Calculated properties

According to DFT-r2SCAN, the (110) face of cubic Laves phase LaRh2 (terminated by LaRh over Rh and, on the other side, terminated by Rh over LaRh) has a mean specific surface energy of 1.73 J/m2 and a mean direction-averaged surface stress (tensile positive) of 1.6 N/m.

At the DFT-r2SCAN level, the (110) face of stannite copper cadmium germanium selenide in I-42m (terminated by Se over 2 Cu and, on the other side, terminated by CdGeSe2 over Se) shows a mean specific surface energy of 0.48 J/m2 and a mean direction-averaged surface stress (tensile positive) of 0.5 N/m.

At the DFT-r2SCAN level, the (111) face of orthorhombic Eu2Rh5B4 in Fmmm (terminated by Rh over Eu and, on the other side, terminated by Eu over B) shows a mean specific surface energy of 1.93 J/m2 and a mean direction-averaged surface stress (tensile positive) of 1.6 N/m.

At the DFT-r2SCAN level, the (100) surface of ScCu4Sn in F-43m (ending in Sc over 2 Cu and, on the other side, ending in 2 Cu over Sn) shows a mean specific surface energy of 1.29 J/m2 and a mean direction-averaged surface stress (tensile positive) of 1.9 N/m.

According to r2SCAN+rVV10, the (011) face of orthorhombic SbN2F5 in Immm (terminated by N over N and, on the other side, terminated by F over F and SbF) has a mean specific surface energy of 0.085 J/m2 and a mean direction-averaged surface stress (tensile positive) of 0.0 N/m.

According to DFT-r2SCAN, the (111) face of orthorhombic IrPdB in Fdd2 (terminated by B over Ir and, on the other side, terminated by Pd over Pd and Pd) has a mean specific surface energy of 1.99 J/m2 and a mean direction-averaged surface stress (tensile positive) of 2.4 N/m.

At the r2SCAN+rVV10 level, the (10-11) face of rhombohedral La8Ge3Se5 in R-3m (terminated by a half layer of La over Ge2Se2 and, on the other side, terminated by a half layer of La over GeSe3, 4 La and Ge2Se2) shows a mean specific surface energy of 1.41 J/m2 and a mean direction-averaged surface stress (tensile positive) of -0.1 N/m.

At the DFT-r2SCAN level, the (10-11) face of rhombohedral Li2AgGe in R-3m (terminated by Li over Ag and Ge and, on the other side, terminated by Li over Ag and Ag) shows a mean specific surface energy of 0.92 J/m2 and a mean direction-averaged surface stress (tensile positive) of 0.2 N/m.

According to DFT-r2SCAN, the (110) face of tetragonal Y5Pt2Sb in I4/mcm (terminated by Y4Pt2 over Pt and, on the other side, terminated by Pt over 2 Y) has a mean specific surface energy of 1.24 J/m2 and a mean direction-averaged surface stress (tensile positive) of 0.5 N/m.

At the DFT-r2SCAN level, the (10-11) face of hexagonal ordered Mn2Ga0.5Al0.5C in P-6m2 (terminated by Ga over Mn and C and, on the other side, terminated by Mn over C) shows a mean specific surface energy of 1.69 J/m2 and a mean direction-averaged surface stress (tensile positive) of 1.2 N/m.

According to DFT-r2SCAN, the (0001) face of hexagonal Nb4VS8 in P63/mmc (terminated by V over 4 S and, on the other side, terminated by 4 S over 4 Nb) has a mean specific surface energy of 0.79 J/m2 and a mean direction-averaged surface stress (tensile positive) of -0.2 N/m.

At the r2SCAN+rVV10 level, the (0001) face of rhombohedral Y8P3Te4S in R-3m (terminated by a half layer of Te over 4 Y) shows a mean specific surface energy of 1.20 J/m2 and a mean direction-averaged surface stress (tensile positive) of 0.9 N/m.

According to DFT-r2SCAN, the (01-12) face of rhombohedral CaSc3(BO3)4 in R32 (terminated by O over CaBO (out of CaScB2O2) and O and, on the other side, terminated by O over ScBO (out of CaScB2O2), O and O) has a mean specific surface energy of 0.92 J/m2 and a mean direction-averaged surface stress (tensile positive) of 0.4 N/m.

According to DFT-r2SCAN, the (100) surface of Dy2MgGe2 in P4/mbm (ending in Mg over Ge and, on the other side, ending in Ge over Dy) has a mean specific surface energy of 1.29 J/m2 and a mean direction-averaged surface stress (tensile positive) of 0.8 N/m.

At the DFT-r2SCAN level, the (01-11) face of langasite-type La3Zn3Ge2SbO14 (terminated by O over Zn and, on the other side, terminated by La over 2 O) shows a mean specific surface energy of 1.26 J/m2, a bulk CBM minus lowest unoccupied surface-state energy of 0.15 eV and a mean direction-averaged surface stress (tensile positive) of 0.8 N/m.

According to DFT-r2SCAN, the (110) face of tetragonal Mn5Sn7 in I4mm (terminated by Sn over 2 Sn and, on the other side, terminated by 2 Mn over MnSn3) has a mean specific surface energy of 0.78 J/m2 and a mean direction-averaged surface stress (tensile positive) of 0.3 N/m.

At the DFT-r2SCAN level, the (100) face of cubic TiRuRhGa in F-43m (terminated by RuRh over TiGa and, on the other side, terminated by TiGa over RuRh) shows a mean specific surface energy of 2.89 J/m2 and a mean direction-averaged surface stress (tensile positive) of 3.2 N/m.

At the DFT-r2SCAN level, the (10-11) face of rhombohedral Ni3Pt4 in R3 (terminated by Ni over Pt, Pt, Pt, Ni and Pt and, on the other side, terminated by Ni over Pt, Ni and Pt) shows a mean specific surface energy of 2.11 J/m2 and a mean direction-averaged surface stress (tensile positive) of 1.4 N/m.

According to DFT-r2SCAN, the (001) face of orthorhombic TiTa3B4 in Pmm2 (terminated by Ti over B and, on the other side, terminated by Ta over B, B, Ta and Ta) has a mean specific surface energy of 3.38 J/m2 and a mean direction-averaged surface stress (tensile positive) of 4.5 N/m.

At the DFT-r2SCAN level, the (0001) face of hexagonal ordered Hf0.5Ti0.5As in P63mc (terminated by a half layer of As over Ti and, on the other side, terminated by a half layer of As over Hf) shows a mean specific surface energy of 1.92 J/m2 and a mean direction-averaged surface stress (tensile positive) of 1.3 N/m.

At the DFT-r2SCAN level, the (01-12) face of rhombohedral Ba2LaRuO6 in R-3 (terminated by O over 2 Ba and, on the other side, terminated by 2 O over LaRu) shows a mean specific surface energy of 0.92 J/m2 and a mean direction-averaged surface stress (tensile positive) of 1.1 N/m.

At the DFT-r2SCAN level, the (40-1) face of monoclinic MgNb3O8 in Cm (terminated by 0.5 O (out of 2 O) over O and, on the other side, terminated by 1.5 O (out of 2 O) over Nb) shows a mean specific surface energy of 0.78 J/m2 and a mean direction-averaged surface stress (tensile positive) of 2.1 N/m.

According to DFT-r2SCAN, the (011) surface of NbZnAl in Imma (ending in Zn2Al over Nb and, on the other side, ending in Nb over Al) has a mean specific surface energy of 2.01 J/m2 and a mean direction-averaged surface stress (tensile positive) of 2.0 N/m.

According to DFT-r2SCAN, the (100) face of cubic PrTi2Al20 in Fd-3m (terminated by a half layer of Al over Al and, on the other side, terminated by a half layer of Al over 2 Al) has a mean specific surface energy of 1.29 J/m2 and a mean direction-averaged surface stress (tensile positive) of 1.4 N/m.

At the DFT-r2SCAN level, the (10-11) face of rhombohedral TaRu3 in R-3m (terminated by 2 Ru over 2 Ru and TaRu and, on the other side, terminated by 2 Ru over TaRu) shows a mean specific surface energy of 2.84 J/m2 and a mean direction-averaged surface stress (tensile positive) of 3.2 N/m.

According to DFT-r2SCAN, the (001) surface of Fe3AlSi2 in P4/mmm (ending in Fe over Si and, on the other side, ending in Al over Fe) has a mean specific surface energy of 3.15 J/m2 and a mean direction-averaged surface stress (tensile positive) of 2.5 N/m.

According to DFT-r2SCAN, the (10-10) surface of Zn2SeS in P3m1 (ending in ZnSe over ZnS and, on the other side, ending in ZnS over ZnSe) has a mean specific surface energy of 0.41 J/m2 and a mean direction-averaged surface stress (tensile positive) of 0.2 N/m.

At the DFT-r2SCAN level, the (100) face of orthorhombic SrZn5 in Pnma (terminated by a half layer of Zn over Zn and, on the other side, terminated by a half layer of Zn over Sr) shows a mean specific surface energy of 0.93 J/m2 and a mean direction-averaged surface stress (tensile positive) of 0.6 N/m.

At the DFT-r2SCAN level, the (001) face of orthorhombic Na4AuTl in Fmmm (terminated by Na over 2 Au and, on the other side, terminated by 2 Na over Tl) shows a mean specific surface energy of 0.40 J/m2 and a mean direction-averaged surface stress (tensile positive) of 0.6 N/m.

According to DFT-r2SCAN, the (110) face of tetragonal La5Ir4Sn10 in P4/mbm (terminated by 2 Sn over 2 La and, on the other side, terminated by La over 4 Sn) has a mean specific surface energy of 1.15 J/m2 and a mean direction-averaged surface stress (tensile positive) of 1.8 N/m.

At the DFT-r2SCAN level, the (111) surface of NpOs2 in Fd-3m (ending in half a plane of Np over Os and, on the other side, ending in half a plane of Np over 3 Os) shows a mean specific surface energy of 2.32 J/m2 and a mean direction-averaged surface stress (tensile positive) of 4.0 N/m.

According to DFT-r2SCAN, the (01-11) face of trigonal Ba6Ru3O14 in P3 (terminated by Ba over O) has a mean specific surface energy of 0.41 J/m2 and a mean direction-averaged surface stress (tensile positive) of 0.2 N/m.